DFT results

Q: What does PBEsol give for scandium niobium gallium antimonide (ScNbGa2Sb2) in Amm2, no. 38 (under biaxial strain of +0.8% in the (001) plane)?
A: The longest distance from Nb to its first shell of neighbours is 2.921 Å and the strain normal to the (001) plane is -0.645 %.

Q: What does WC give for GaAlBP3 in P3m1?
A: The mean electron mass is 0.38 m_e.

Q: What does PBEsol give for MoC (molybdenum monocarbide) in P6_3/mmc, no. 194?
A: The energy of formation is -0.07 eV/atom.
In experiments on MoC (phase not stated), the formation enthalpy is -28.5 kJ/mol (298.15 K).

Task: estimate the MACE-MPA-0 (machine-learned potential) result for La4Rh3 in I-43d (+1.5% biaxial strain in the (110) plane).
Answer: energy relative to the unstrained cell 2.657 meV/atom and mean in-plane stress, positive in tension 1.075 GPa

Q: What does optB88-vdW give for a 2D sheet of vanadium rhenium sulfide (VReS4) (ε = +4.5% along the shortest lattice translation, zero transverse strain)?
A: The energy relative to the unstrained cell is 22.04 meV/atom and the uniaxial stress, positive in tension is 5.222 N/m.

Q: What does PBE give for a 2D sheet of BN (boron nitride) (uniaxial strain εxx = +2.4%, x ∥ shortest lattice vector)?
A: The electron affinity is 1.25 eV.

Task: estimate the SevenNet-l3i5 (machine-learned potential) result for magnesium tin oxide (MgSn4O5) in P6_3mc, no. 186 (remark: doubtful: it relaxed to a cell whose proportions differ from the given one's by over 8%).
Answer: volume 20.8 Å³/atom

Task: estimate the HSE06@PBE result for Mg4GeSnO8 in P3m1.
Answer: calculated band gap 4.24 eV

Task: estimate the PET-OMAD-S (machine-learned potential) result for B1 In2 Sb3 in I-4m2, no. 119.
Answer: energy of formation 0.26 eV/atom

Q: What does r²SCAN give for Fe1 H1 S2 in Cmcm, no. 63 (remark: doubtful: it includes the strain energy of another functional's geometry)?
A: The energy of formation is -0.15 eV/atom.

Q: What does PBEsol give for lithium bismuth zirconium selenide (LiBiZr2Se6) in Pmm2, no. 25?
A: The lattice constant a is 5.146 Å, the lattice constant b is 10.35 Å, the lattice constant c is 5.333 Å, the density is 5.101 g/cm³, the mean distance to the nearest neighbour is 2.583 Å and the shortest distance from Bi to its first shell of neighbours is 2.786 Å.

Q: What does PBEsol give for NaAgTaNbO6 in R3?
A: The volume is 13.0 Å³/atom.

Task: estimate the MACE-MPA-0+D3(BJ) (machine-learned potential) result for SrLaZnNbO6 in F-43m.
Answer: lowest optical phonon at the zone centre (negative if imaginary) -241.4 cm⁻¹

Task: estimate the PBE result for the Ag-Pd-Au-Sn compound AgPd6AuSn4 in P-3m1, no. 164 (remark: without LO-TO splitting).
Answer: top optical phonon 167 cm-1

Task: estimate the PBEsol result for C2 Si2 Sn1 Zr1 in P3m1, no. 156.
Answer: calculated band gap 0.00 eV

Task: estimate the PET-OMat-S+D3(BJ) (machine-learned potential) result for ordered Sb2Se0.5Te2.5 in Cm, no. 8 (remark: without LO-TO splitting).
Answer: top optical phonon 182 cm-1

Q: What does PBEsol give for Mn4N in P-43m (remark: doubtful)?
A: The energy of formation is 0.12 eV/atom.
When Mn4N (ε, Pm-3m) is measured, the formation enthalpy is -131 kJ/mol (solution calorimetry).

Q: What does r²SCAN give for Cd2 Mg3 S3 Se3 Zn1 in Cm, no. 8 (uniaxial strain ε = -3% along [010])?
A: The mean electron mass is 0.20 m_e.

Task: estimate the LDA result for In2GaAlO6 in P-6m2 (at 8 GPa) (remark: doubtful).
Answer: hole mass (harmonic mean over directions) 1.816 m_e

Q: What does MACE-MPA-0 (machine-learned potential) give for ScNbO4 (scandium niobate) in Pmn2_1, no. 31?
A: The shear modulus (Hill average) is 48.97 GPa, the Young's modulus (Hill average) is 126.8 GPa, the Poisson's ratio (Hill average) is 0.295, the longitudinal speed of sound in a polycrystal is 6.027 km/s, the transverse speed of sound in a polycrystal is 3.250 km/s and the elastic Debye temperature is 471.1 K.

Q: What does SevenNet-0 (machine-learned potential) give for yttrium scandium indium nitride (YSc2InN4) in Pmm2, no. 25 (under biaxial strain of +0.8% in the (001) plane)?
A: The energy relative to the unstrained cell is 1.731 meV/atom and the mean in-plane stress, positive in tension is 2.718 GPa.

Q: What does LDA give for tantalum niobium carbide (TaNbC) in P-3m1, no. 164?
A: The calculated band gap is 0.00 eV.

Q: What does r²SCAN give for GaB3N2As2 in Pmm2?
A: The calculated band gap is 0.44 eV.

Q: What does r²SCAN give for zirconium carbosulfide MAX phase?
A: The energy of formation is -1.59 eV/atom.